pristine Ru(101̄0), reaction Ru(EtCp)2 → C14H17Ru* + H* (by C-H scission; Ru(EtCp)2 = bis(ethylcyclopentadienyl)ruthenium) at a full inhibitor layer of (dimethylamino)trimethylsilane (bound by SiMe3(NMe2) → SiC5H14N* + ½ H2; 2.2 per nm²), in-plane cell area 0.92 nm², pressure of the gas 10 Pa
functional: transition-state theory on r2SCAN+rVV10
remark: not checked against measurements; its electronic state is in doubt; r2SCAN+rVV10's magnetism here may be an artefact; with estimated vibrations
Arrhenius activation energy for reaction from the adsorbed state (250 °C): 0.49 eV
log10 of the frequency factor for reaction of the adsorbed molecule in s⁻¹ at 250 °C: 13.6
log10 of the rate constant from the adsorbed state in s⁻¹ at 250 °C: 8.9

HfO₂(1̄11) (monoclinic, hydroxylated, terminal OH 2.3/nm², bridging OH 2.3/nm²), reaction O-H* + Ru(EtCp)2 → O-Ru(EtCp)* + EtCpH (Ru(EtCp)2 = bis(ethylcyclopentadienyl)ruthenium) at a full inhibitor layer of (dimethylamino)trimethylsilane (bound by SiMe3(NMe2) + H* → SiC3H9* + C2H7N; 3.1 per nm²), less one molecule per cell,, in-plane cell area 1.31 nm², pressure of the gas 10 Pa
functional: transition-state theory on rev-vdW-DF2//r2SCAN+rVV10
remark: not checked against measurements; the reference layer relaxed to a lower form; with estimated vibrations
Arrhenius activation energy for reaction from the adsorbed state (250 °C): 2.10 eV
log10 of the rate constant from the adsorbed state in s⁻¹ at 250 °C: -7.1
decadic logarithm of the reaction probability per incident molecule at 250 °C: -24.3

amorphous Si3N4 with 4.3 NH2 and 4.3 NH per nm², carrying the product of N-H* + Ru(acac)2(CO)2 → N-Ru(acac)(CO)2* + Hacac, reaction Ru(acac)(CO)2* + H2 → RuH(CO)2* + Hacac, in-plane cell area 2.33 nm², pressure of the gas 10 Pa
functional: transition-state theory on optB88-vdW//r2SCAN+rVV10
remark: not checked against measurements; its edge-sharing tetrahedra may be unusually reactive; one patch of a glass that a learned potential made; the precursor's own reaction is doubtful; the slab has a lower form
Arrhenius activation energy for reaction from the adsorbed state (250 °C): 0.92 eV
log10 of the rate constant from the adsorbed state in s⁻¹ at 250 °C: 3.7
base-10 logarithm of the reverse rate coefficient in s⁻¹ at 250 °C: 8.5
decadic logarithm of the reaction probability per incident molecule at 250 °C: -9.4

bare a-Al₂O₃, reaction Ru(tmm)(CO)3 → Ru(tmm)(CO)2* + CO (Ru(tmm)(CO)3 = tricarbonyl(trimethylenemethane)ruthenium) at a full inhibitor layer of aniline (bound by aniline → C6H6N* + H*; 2.7 per nm²), less one molecule per cell,, in-plane cell area 1.11 nm², pressure of the gas 10 Pa
functional: transition-state theory on r2SCAN+rVV10
remark: not checked against measurements; an unconfirmed saddle; one patch of a glass that a learned potential made; with estimated vibrations
Arrhenius activation energy for reaction from the adsorbed state (250 °C): 2.04 eV
log10 of the frequency factor for reaction of the adsorbed molecule in s⁻¹ at 250 °C: 14.2
log10 of the rate constant from the adsorbed state in s⁻¹ at 250 °C: -5.5
base-10 logarithm of the reverse rate coefficient in s⁻¹ at 250 °C: 11.7
decadic logarithm of the reaction probability per incident molecule at 250 °C: -14.6

amorphous SiO₂ film surface with an areal OH density of 4.1/nm², reaction O-H* + Co(iPr-amd)2 → O-Co(iPr-amd)* + HiPr-amd (Co(iPr-amd)2 = bis(N,N'-diisopropylacetamidinato)cobalt) at a full inhibitor layer of (dimethylamino)trimethylsilane (bound by SiMe3(NMe2) + H* → SiC3H9* + C2H7N; 2.8 per nm²), in-plane cell area 1.45 nm², pressure of the gas 10 Pa
functional: transition-state theory on r2SCAN+rVV10
remark: not checked against measurements; a higher saddle may lie on the way; from a constrained structure, not a true saddle; one patch of a glass that a learned potential made; the slab has a lower form; the true top may be higher; with estimated vibrations
Arrhenius activation energy for reaction from the adsorbed state (250 °C): 2.53 eV
log10 of the frequency factor for reaction of the adsorbed molecule in s⁻¹ at 250 °C: 9.3
log10 of the rate constant from the adsorbed state in s⁻¹ at 250 °C: -15.1
decadic logarithm of the reaction probability per incident molecule at 250 °C: -28.4

pristine TiN(100), reaction Ru(tmm)(CO)3 → Ru(tmm)(CO)2* + CO* (Ru(tmm)(CO)3 = tricarbonyl(trimethylenemethane)ruthenium) at a full inhibitor layer of p-toluidine (bound by toluidine → C7H8N* + ½ H2; 5.6 per nm²), in-plane cell area 1.78 nm², pressure of the gas 10 Pa
functional: transition-state theory on optB88-vdW//r2SCAN+rVV10
remark: not checked against measurements; a surface atom is drawn up, over an unknown barrier; from a constrained structure, not a true saddle; its electronic state is in doubt; with estimated vibrations
Arrhenius activation energy for reaction from the adsorbed state (250 °C): 6.52 eV
log10 of the rate constant from the adsorbed state in s⁻¹ at 250 °C: -51.6
decadic logarithm of the reaction probability per incident molecule at 250 °C: -65.6

Cu2O(100) with 5.6 bridging OH per nm² (a model of copper's native oxide), carrying the product of O-H* + CoCp2 → O-Co(C5H5)* + CpH, reaction Co(C5H5)* + H2 → CoH(C5H5)* + H* (with that H on an atom that held the fragment), 1.43 nm² cell, gas at 10 Pa
functional: transition-state theory on HSE06-D3(BJ)//r2SCAN+rVV10
remark: not checked against measurements; a bond of the adsorbed molecule is much longer than in the gas; a spin crossing wasn't calculated; the precursor's own reaction is doubtful
Arrhenius activation energy for reaction from the adsorbed state (250 °C): 0.35 eV
log10 of the rate constant from the adsorbed state in s⁻¹ at 250 °C: 9.6
log10 of forward reaction events per site per second at 250 °C, disregarding the reverse reaction: -5.7

pristine Cu(111), reaction CoCp(CO)2 → Co(C5H5)(CO)* + CO* (CoCp(CO)2 = dicarbonyl(cyclopentadienyl)cobalt) at a full inhibitor layer of acetylacetone (enol) (bound by Hacac → C5H7O2* + ½ H2; 2.7 per nm²), less one molecule per cell,, in-plane cell area 1.48 nm², pressure of the gas 10 Pa
functional: transition-state theory on optB88-vdW//r2SCAN+rVV10
remark: not checked against measurements; an unconfirmed saddle; the inhibitors move aside, over an unknown barrier; with estimated vibrations
Arrhenius activation energy for reaction from the adsorbed state (250 °C): 0.32 eV
log10 of the rate constant from the adsorbed state in s⁻¹ at 250 °C: 10.0
base-10 logarithm of the reverse rate coefficient in s⁻¹ at 250 °C: 9.7
log10 of forward reaction events per site per second at 250 °C, disregarding the reverse reaction: 4.2

hydroxylated (0001) face of hexagonal La₂O₃ at an areal OH density of 10.0 nm⁻², reaction MoO2Cl2 → MoO2Cl* + Cl*, in-plane cell area 1.20 nm², pressure of the gas 10 Pa
functional: transition-state theory on HSE06-D3(BJ)//r2SCAN+rVV10
remark: r2SCAN+rVV10 missed its lab check on sticking probabilities; a higher saddle may lie on the way; an unconfirmed saddle; includes a surface proton's move; other bonds change too; the slab has a lower form; the surface has many forms, and lower ones may exist; with estimated vibrations
Arrhenius activation energy for reaction from the adsorbed state (250 °C): 0.13 eV
log10 of the rate constant from the adsorbed state in s⁻¹ at 250 °C: 12.2
log10 of forward reaction events per site per second at 250 °C, disregarding the reverse reaction: 4.2

pristine W(110), reaction HfCp(NMe2)3 → C11H22HfN3* + H* (by C-H scission; HfCp(NMe2)3 = (cyclopentadienyl)tris(dimethylamido)hafnium) at a full inhibitor layer of (dimethylamino)dimethyl(octyl)silane (bound by SiMe2(nOct)(NMe2) → SiC11H26N* + CH3*; 1.3 per nm²), less one molecule per cell,, in-plane cell area 1.48 nm², pressure of the gas 10 Pa
functional: transition-state theory on rev-vdW-DF2//r2SCAN+rVV10
remark: not checked against measurements; the inhibitors move aside, over an unknown barrier; with estimated vibrations
Arrhenius activation energy for reaction from the adsorbed state (250 °C): 0.74 eV
log10 of the rate constant from the adsorbed state in s⁻¹ at 250 °C: 6.0
base-10 logarithm of the reverse rate coefficient in s⁻¹ at 250 °C: 2.0
decadic logarithm of the reaction probability per incident molecule at 250 °C: -0.3

bare W₂N(001) isostructural with tetragonal β-Mo₂N, reaction HfCl4 → HfCl3* + Cl*, in-plane cell area 1.46 nm², pressure of the gas 10 Pa
functional: transition-state theory on r2SCAN+rVV10
remark: this method missed its lab check on sticking probabilities; the slab has a lower form
Arrhenius activation energy for reaction from the adsorbed state (250 °C): 0.83 eV
log10 of the frequency factor for reaction of the adsorbed molecule in s⁻¹ at 250 °C: 13.2
log10 of the rate constant from the adsorbed state in s⁻¹ at 250 °C: 5.2
log10 of forward reaction events per site per second at 250 °C, disregarding the reverse reaction: 4.1

wurtzite CoO(0001) with 5.7 bridging OH per nm² (a model of cobalt's native oxide), carrying the product of MoOF4 → MoOF3* + F*, reaction MoOF3* + H2 → MoHOF2* + HF, 1.40 nm² cell, gas at 10 Pa
functional: transition-state theory on optB88-vdW//r2SCAN+rVV10
remark: not checked against measurements; a lower path may exist; a spin crossing wasn't calculated; the precursor's own reaction is doubtful; the products lie above the transition state; the saddle covers only part of the step; this method nearly closes the oxide's gap
Arrhenius activation energy for reaction from the adsorbed state (250 °C): 1.05 eV
log10 of the rate constant from the adsorbed state in s⁻¹ at 250 °C: 1.7
decadic logarithm of the reaction probability per incident molecule at 250 °C: -15.3

amorphous TiO2 with 4.1 OH per nm², carrying the product of O-H* + MoOCl4 → O-MoOCl3* + HCl, reaction MoOCl3* + H2 → MoHOCl2* + HCl, 1.46 nm² cell, gas at 10 Pa
functional: transition-state theory on r2SCAN+rVV10
remark: not checked against measurements; an unconfirmed saddle; one patch of a glass that a learned potential made; with estimated vibrations
Arrhenius activation energy for reaction from the adsorbed state (250 °C): 0.72 eV
log10 of the frequency factor for reaction of the adsorbed molecule in s⁻¹ at 250 °C: 11.4
log10 of the rate constant from the adsorbed state in s⁻¹ at 250 °C: 4.5
base-10 logarithm of the reverse rate coefficient in s⁻¹ at 250 °C: 12.5
decadic logarithm of the reaction probability per incident molecule at 250 °C: -9.6

bare Mo(110), reaction MoO2Cl2 → MoO2Cl2* (between the inhibitors) at a full inhibitor layer of CF3C2H4SH (bound by CF3C2H4SH → C3H4SF3* + ½ H2; 5.9 per nm²), less one molecule per cell,, 1.54 nm² cell, gas at 10 Pa
functional: transition-state theory on optB88-vdW//r2SCAN+rVV10
remark: not checked against measurements; from a constrained structure, not a true saddle; the reference layer relaxed to a lower form; the top may be a constrained point on the way into the layer; with estimated vibrations
Arrhenius activation energy for reaction from the adsorbed state (400 °C): 0.68 eV
log10 of the rate constant from the adsorbed state in s⁻¹ at 400 °C: 7.1
base-10 logarithm of the reverse rate coefficient in s⁻¹ at 400 °C: -6.9
decadic logarithm of the reaction probability per incident molecule at 400 °C: -6.5

amorphous WO3 with 4.1 OH per nm² (a model of tungsten's native oxide), carrying the product of O-H* + Ru(dmbd)(CO)3 → O-Ru(CO)3(dmbd·H)*, reaction Ru(CO)3(dmbd·H)* + H2 → Ru(CO)2(dmbd·H)(H2)* + CO, 1.46 nm² cell, gas at 10 Pa
functional: transition-state theory on optB88-vdW//r2SCAN+rVV10
remark: not checked against measurements; one patch of a glass that a learned potential made; the ligand could probably leave far faster unaided; the saddle may be that of another motion; with estimated vibrations
Arrhenius activation energy for reaction from the adsorbed state (250 °C): 1.32 eV
log10 of the rate constant from the adsorbed state in s⁻¹ at 250 °C: 1.7
base-10 logarithm of the reverse rate coefficient in s⁻¹ at 250 °C: 10.2
decadic logarithm of the reaction probability per incident molecule at 250 °C: -10.8

H-terminated Si₀.₅Ge₀.₅(100)-(2×1) (one H per dimer atom), reaction Si-H* + PH2(tBu) → Si-PH(tBu)* + H2 (PH2(tBu) = (tert-butyl)phosphine), in-plane cell area 1.22 nm², pressure of the gas 10 Pa
functional: transition-state theory on optB88-vdW//r2SCAN+rVV10
remark: r2SCAN+rVV10 missed its lab check on sticking probabilities; one random arrangement of the alloy; with estimated vibrations
Arrhenius activation energy for reaction from the adsorbed state (250 °C): 1.77 eV
log10 of the rate constant from the adsorbed state in s⁻¹ at 250 °C: -5.1
base-10 logarithm of the reverse rate coefficient in s⁻¹ at 250 °C: -1.7
decadic logarithm of the reaction probability per incident molecule at 250 °C: -17.8